DFT results

According to DFT (r2SCAN), Sr16ZrGe15O48 (Fm-3m) (temperature: 300, carriers: electrons, doping: 19) has an AMSET electron mobility along the second-best axis at room temperature of 269 cm²/Vs, a POP share of the total electron scattering rate at room temperature (pure crystal) of 95 %, a 1/τ_POP (electrons, pure crystal, 300 K) of 25.7 per ps, an electron mobility at n = 10¹⁹ cm⁻³ and 300 K (AMSET) of 222 cm²/Vs, an AMSET n-type conductivity at room temperature for n = 10¹⁹ cm⁻³ of 355 S/cm and a maximum n-type power factor along the best axis at room temperature (AMSET) of 3.4 μW/(cm K²).